short-circuited RuO$_2$(100)/Pca2_1-Hf$_{0.5}$Zr$_{0.5}$O$_2$(001)/RuO$_2$(100) heterostructure with each electrode terminated by its O plane, 8 cation planes thick, ordered alloy, rutile RuO2 strained to fit the film, abrupt single-domain model, polarization counted from cubic fluorite, with 1/2 O added for each outermost cation at its top interface, polarized away from the top interface
functional: RPBE on r²SCAN+rVV10 geometries
remark: not checked against measurements; the film became distorted at an interface; the reference film became distorted at an interface; includes any change in the interface's reconstruction
energy change from the stoichiometric interface (relative to O2 at 0 K, uncorrected): 0.95 eV per O added

ferroelectric o-phase (Pca21) ZrO$_2$ (111) layer between two grounded Ru (0001) contacts, 6 cation planes thick, hcp Ru strained to fit the film, abrupt single-domain model, polarization counted from cubic fluorite, with 1/2 O added for each outermost cation at its top interface, polarized away from the top interface
functional: PBEsol on r²SCAN+rVV10 geometries
remark: not checked against measurements; includes any change in the interface's reconstruction
energy change from the stoichiometric interface (relative to O2 at 0 K, uncorrected): -2.31 eV per O added

short-circuited TiN(111)/Pca2_1-Hf$_{0.5}$Zr$_{0.5}$O$_2$(001)/TiN(111) heterostructure with each electrode terminated by its N plane, 8 cation planes thick, ordered alloy, rock-salt TiN strained to fit the film, abrupt single-domain model, polarization counted from cubic fluorite, with 1 O added for each outermost cation at its top interface, polarized away from the top interface
functional: PBEsol on r²SCAN+rVV10 geometries
remark: not checked against measurements; an electrode reconstructed; an electrode reconstructed in the reference capacitor; includes any change in the interface's reconstruction
energy change from the stoichiometric interface (relative to O2 at 0 K, uncorrected): -2.46 eV per O added